First-principles data

## ferroelectric orthorhombic hafnium oxide, H-Ti pair (H_i–Ti_Hf), charge +2, spin 1/2, about C1 symmetry, nucleus: H with 1 O at 0.97 Å, 1 Ti at 2.33 Å and 1 Hf at 2.48 Å, part of the defect, 3.38 Å from the atom with the most spin
r2SCAN on HSE06 geometries results
remark: the electron may be partly the host's own
isotropic hyperfine constant a of the ¹H nucleus: -0.18 MHz
¹H anisotropic hyperfine constant b (A∥ = a + 2b): 1.63 MHz
net spin within the atom's Voronoi cell: 0.000 electrons